Simulation summary

clean Ru(0001), reaction Ta(NMe2)5 → C10H29N5Ta* + H* (by C-H scission; Ta(NMe2)5 = pentakis(dimethylamido)tantalum) at a full inhibitor layer of butanethiol (bound by BuSH → C4H9S* + ½ H2; 5.7 per nm²), lateral cell area: 1.57 nm²; optB88-vdW//r2SCAN+rVV10 (remark: not checked against measurements; a surface atom is drawn up, over an unknown barrier; from a constrained structure, not a true saddle); saddle-point energy relative to the isolated reactants: 5.48 eV; Ea from the adsorbed state: 6.37 eV; change in transition-state energy on inhibition, inhibited minus uninhibited, most favourable site on each surface: 6.79 eV
calcium-doped ZrO₂ in the polar Pca2_1 phase, Ca on 3.12% of cation sites with compensating V_O on 1.56% of O sites, (001) thin film under -1% epitaxial strain, equal biaxial, one Zr₃₁CaO₆₃ SQS supercell, single-domain, Cartesian 1 along the longest lattice vector of the polar cell, 3 along +P with fluorite as the zero of polarization; LDA (remark: not checked against measurements); second-order elastic constant C44: 83 GPa; second-order elastic constant C55: 88 GPa; second-order elastic constant C66: 124 GPa
hafnium-doped zinc blende Al₀.₇₅Sc₀.₂₅N, 6.25% of cation sites, with vacancy compensation on 2.08% of cation sites, fully relaxed Al₃₂Sc₁₂Hf₃N₄₈ supercell, one special quasi-random structure; r2SCAN+rVV10; average Bader charge of Al: 2.48 e; average Bader charge of Sc: 1.86 e; average Bader charge of Hf: 2.27 e; average Bader charge of N: -2.26 e
the gas-phase reaction cyclo[C(CCH)CHCHCHCHCH] → cyclo[C(CCH)CHCCCHCH] + H2; optB88-vdW//PBE0-D3(BJ) (remark: not checked against measurements); reaction enthalpy at 298 K: 367.3 kJ/mol
clean W(110), reaction Ta(NMe2)5 → C10H29N5Ta* + H* (by C-H scission; Ta(NMe2)5 = pentakis(dimethylamido)tantalum), lateral cell area: 1.13 nm²; r2SCAN+rVV10 (remark: not checked against measurements); energy of the adsorbed products relative to the separated reactants, with surface annealing: -3.62 eV
AP-stacked bilayer HfSe₂ along the sliding path from AbC AcB to AbC BaC, biaxially strained by -2%, stacking written from the bottom layer up, anion sites capitalized; r2SCAN+rVV10 (remark: this method missed its lab check); shear domain-wall width w from the Frenkel-Kontorova (FK) model: 4.77 nm
substrate-free 1L black phosphorus (phosphorene) with one adsorbed Cl atom; dielectric-dependent range-separated hybrid r2SCAN; thermodynamically stable charge state with the Fermi level at mid-gap: 0.00 e; upper limit of the stable charge-state range: 1 e; minimum stable charge state: -1 e
an O vacancy with added 2 F near the interface of amorphous SiO2 on amorphous InGaZnO4 (model 2), 0.5 Å into the amorphous InGaZnO4 from interface 2; HSE06 (remark: one site in one model; shallow levels aren't counted); most stable charge state over the full EF range of the a-InGaZnO₄ bandgap: 0.00 e
α-quartz silica [No. 154], complex of substitutional F on the O site and substitutional F on the O site, charge 0, atom: F with 1 Si at 1.60 Å, part of the defect; r²SCAN; QTAIM atomic charge of F in the ground state: -0.85 e
wurtzite GaN with Sc on 16.7% of the cation sites, with the dopants filling adjacent basal planes in turn, stress-free, Ga40Sc8N48 cell; LDA; a-axis lattice constant: 3.200 angstrom; lattice constant c: 5.192 angstrom
gas-phase reaction CHCF → CCF + H; CCSD(T)//PBE0-D3(BJ) (remark: a large T1 diagnostic; the program warned about an electronic state); reaction enthalpy at 298 K: 557.9 kJ/mol
β-gallium oxide [No. 12], complex of an O self-interstitial and substitutional Ge on the Ga site, minimum-energy configuration at every charge state; DD-r2SCAN (remark: the pair may not be bound; the supercell may bias an open shell's anisotropy; not checked against measurements); lowest of the three principal elastic dipole components, charge +2, Fermi level pinned to the VBM (positive = lattice dilation): 6.9 eV; middle eigenvalue of the elastic dipole tensor, charge state +2, EF at the valence band maximum (positive for lattice expansion): 10.5 eV; maximum eigenvalue of the elastic dipole tensor Pij for q = +2 and EF = E_VBM (positive = expansive): 15.3 eV
diamond cubic silicon, interstitial Pd atom; r²SCAN (remark: may be far off, from a poor partition); QTAIM charge of the Pd atom with the defect in the 0 charge state: -0.42 e
the gas-phase dissociation GeMe3(NEtMe) → GeMe2(NEtMe) + CH3; ωB97M-V//ωB97X-D3(BJ) (remark: not checked against measurements); BDE(0 K): 3.29 eV
P substituting for Al at the coincidence interface of Al-terminated θ-CuAl2(001) with TiN(001), one solute atom per 0.72 nm², matched at 1:4 surface cells, rotated by 0°, TiN strained by 0.3% and 0.3%; r²SCAN (remark: this method missed its lab check; an idealized interface, with no sites tried inside the TiN); change in Griffith work of interfacial separation per solute atom (Rice-Wang, negative if embrittling), solute on the CuAl₂ fracture surface: -0.16 eV; change in ideal work of separation per unit area on solute segregation, solute remaining on the CuAl₂ surface: -0.04 J/m2
β-Si3N4 [P63/m], Ti on Si's site next to a vacancy of N, charge -2, spin 1/2, on the N site with 3 Si at a mean 1.74 Å, about Cs symmetry, nucleus: Ti with 3 N at 2.00 to 2.02 Å, part of the defect and with the most spin; DD-PBE0 on HSE06 geometries (remark: not checked against measurements); nuclear quadrupole coupling constant CQ of ⁴⁷Ti: 46.9 MHz
cubic indium phosphide [No. 216], substitutional F on the P site, q = +2, F relaxed off-site, no electron–phonon scattering, defect density 1e20 cm⁻³; r2SCAN + T-matrix and Boltzmann transport (remark: this method missed its lab check on dopants that give free carriers; the defect's scattering is probably a little low; rough, as a distortion around the defect is nearly unstable); decrease in the lattice contribution to the thermal conductivity at 300 K: 79 %; added lattice thermal resistivity Δ(1/κL) at 300 K: 58 m K/kW
a 4-atom Ru cluster on TiN(111), with a full layer of NH in the places of the next N, lowest flat-lying form; r2SCAN+rVV10 (remark: an idealized termination; the flat form isn't level); min. d(Ru–Ru), intracluster: 2.26 angstrom; min. distance to a surface nitrogen atom: 1.96 angstrom; net Bader charge of the cluster: 0.91 e; μ_spin(cluster), Hirshfeld: 1.1 μB; metal–support adhesion energy of the whole cluster, with the free cluster held in its adsorbed shape (positive if bound): 4.47 eV
N on O's site in amorphous In-Ga-Zn oxide (In:Ga:Zn = 3:2:1), at an O site originally bonded to Ga at 1.88 Å, Zn at 1.98 Å, In at 2.36 Å, In at 2.58 Å; HSE06 (remark: a learned potential made the glass; not checked against measurements, and a related check on crystals missed; a single hole may be bound too weakly; one site in one model); donor ionization energy (0/+): 0.84 eV; (−/0) charge transition level below the CBM: 1.09 eV; (0/+) charge transition level above the VBM: 1.57 eV; acceptor ionization energy (−/0): 1.32 eV
hexagonal SiC (4H, P6₃mc) containing 7.6×10²⁰ Sn atoms/cm³ in place of 1.56% of the C atoms, charge-neutral periodic doping, hexagonal site bonded to 4 silicon atoms, cell fixed to the undoped r2SCAN lattice, dopant site symmetry 3m, no spin-orbit interaction; r²SCAN (remark: not checked against measurements; another form is close in energy, and other methods may prefer it); energy shift on doping of the lowest component of the split conduction band minimum: -0.185 eV; CB-edge spectral weight in the lowest split level: 28 %; ΔEC on doping, 2nd-lowest sublevel of the split edge: 0.029 eV; spectral weight (split conduction band edge, 2nd-lowest level): 68 %
PH₃/Si₀.₅Ge₀.₅(100) with OH bonded to the dimer Si and H bonded to the dimer Ge, alternating from side to side along the row, undissociated, 0.82 molecules/nm²; r2SCAN+rVV10 (remark: one random arrangement of the alloy); Bader net charge on the adsorbed molecule or its fragments: 0.04 e; E_vac(after adsorption) − E_vac(before adsorption): -0.19 eV
Mo(110)-(2×1) with 0.5 ML of O in threefold hollow sites, surface O atom (bonded to 3 Mo, and to Mo of the adsorbate; 0.1 Å above the adsorbate-free surface's top heavy atom) beside intact adsorbed MoO2Cl2, surface concentration Γ = 0.89 nm⁻²; r2SCAN+rVV10 (remark: partly dissociated, with a bond stretched by over 18%); min. O-Mo bond distance: 2.08 angstrom; largest bond length d(O–Mo): 2.15 angstrom; oxygen–molybdenum bond distance to the adsorbate: 2.10 angstrom
non-crystalline In–Ga–Zn oxide with [In]:[Ga]:[Zn] = 5:1:6, 12 O atoms (those within 4 Å of the defect) at an O vacancy (charge +2; the missing O was bonded to 2 In and 2 Zn; nearest metals Zn at 2.3 Å, In at 2.4 Å, Zn at 2.5 Å, In at 2.6 Å and Zn at 3.0 Å); r²SCAN (remark: not checked against measurements; a learned potential made the glass; without the cell's charged background, about 0.2 eV higher per unit of positive charge); initial-state contribution to the mean oxygen 1s binding-energy shift from the same atoms in the absence of the defect: 0.27 eV
MAX-phase V₂GeC, at the r2SCAN equilibrium geometry; PBEsol; ρ₀λ product along a (constant mean free path approximation): 10.1 ×10⁻¹⁶ Ω m²; c-axis ρ₀λ figure of merit in the constant-mean-free-path approximation: 11.4 ×10⁻¹⁶ Ω m²; ρλ product (constant mean free path, from the direction-averaged conductivity): 10.5 ×10⁻¹⁶ Ω m²
non-crystalline In–Ga–Zn oxide with [In]:[Ga]:[Zn] = 2:2:1, Ga atom (bonded to 4 O at 1.84 to 1.87 Å) (the higher in coupling of 2 such), defect-free, melt-quenched sample 5; r2SCAN with semicore states (remark: such values missed their lab check; a learned potential made the glass); ⁷¹Ga QCC (C_Q): 10.8 MHz
surface reaction C₂H₅(a) → C₂H₄(a) + H(a) on the Al termination of θ-CuAl₂(001) in the presence of preadsorbed O (10.9 atoms per nm²), simulation cell of 1.46 nm² in the surface plane; optB88-vdW//rev-vdW-DF2 (remark: not checked against measurements; the surface itself rearranges; an adsorbed state may be short-lived; the layer rearranges into a higher form than its reference, and a lower one may exist; the layer has a lower arrangement that the search missed; may include a further rebuilding of the surface); reaction energy for separately adsorbed reactants and products: 0.84 eV
Ge_B defect in a freestanding h-BN monolayer; HSE06 (remark: such sites, shapes and spins missed their lab check); net magnetic moment from spin at q = -1: 0.0 μB; minimum Ge–N distance for defect charge -1: 1.92 angstrom; net atomic charge of Ge from Bader analysis, charge state -1: 1.14 e
one added water molecule (whole or as two hydroxyls) in amorphous In-Zn oxide (In:Zn = 5:1), at a site beside a void where it rests at charge 0 as two hydroxyls, with O bonded to Zn at 2.01 Å, Zn at 2.06 Å, In at 2.16 Å, and O bonded to In at 2.25 Å, In at 2.27 Å, In at 2.28 Å; HSE06 (remark: a learned potential made the glass; not checked against measurements, and a related check on crystals missed; one site in one model; includes a lasting rearrangement of the glass); energy of the hydroxyl pair with respect to the undissociated molecule: -0.55 eV
non-crystalline In–Ga–Zn oxide with [In]:[Ga]:[Zn] = 5:1:3, O atom (bonded to 1 In, 1 Ga and 2 Zn; 2.75 Å from the defect) at interstitial H (charge +1; as a hydroxyl; nearest metals In at 2.3 Å, In at 2.5 Å, In at 2.6 Å, Ga at 2.6 Å and In at 3.2 Å); r²SCAN (remark: such values missed their lab check; a learned potential made the glass); NQCC C_Q for ¹⁷O: 2.56 MHz; EFG asymmetry parameter η: 0.85
gaseous MoCl3(NCMe)⁻, quintet, anion of: (acetonitrile)trichloromolybdenum; ωB97X-D3(BJ); zero point energy (ZPE): 1.368 eV
GaAs(001)-β2(2×4), clean, reaction HCl(g) → Cl* + H* (dissociative adsorption) at the two atoms of one dimer (bare As and bare As), top-dimer site, 2.55 nm² simulation cell; r2SCAN+rVV10 (remark: this method missed its lab check on barriers; the saddle may be that of another motion); ΔE‡ (from an intermediate): 2.00 eV; energy of the transition state above the separated reactants: 0.57 eV; reverse activation energy from an intermediate: 1.27 eV
gaseous HfO(OH)⁻, singlet, anion of: hydroxooxohafnium; ωB97X-D3(BJ); net Hirshfeld charge on the Hf atom: -0.09 e; Hirshfeld partial charge on the terminal oxygen bound to the central hafnium: -0.60 e; Hirshfeld (stockholder) charge of coordinated OH: -0.31 e